At the DFT (PBEsol) level, LaNbPO in P4/nmm, no. 129 (remark: without LO-TO splitting) shows a maximum zone-center phonon frequency (no LO-TO splitting) of 446 cm⁻¹.

At the DFT (PBEsol) level, the NbMo3 (0001) surface in R-3m, no. 166 (5.5 Å film) shows a calculated E_gap of 0.00 eV.

According to r2SCAN meta-GGA, Fr2NaLi3P2 in Pm, no. 6 has a formation energy per atom of -0.54 eV per atom.

According to r2SCAN meta-GGA, the MgPdF6 (10-10) surface in R-3, no. 148 (5.8 Å film) has a vacuum work function of 9.68 eV.